Simulation summary

According to PBEsol, rhombohedral Li2NbBiO6 [R-3] has a hole conductivity effective mass (directional harmonic mean) of 2.092 m_0, a G_H of 77.18 GPa, a VRH-averaged elastic modulus E of 192.7 GPa, a C11 of 227.9 GPa and a C12 of 56.42 GPa.

At the PBE level, a nanosheet of monoclinic Hf2ZrS6 [C2/m] (1 layer thick) shows a hole conductivity effective mass (directional harmonic mean) of 0.251 m_0.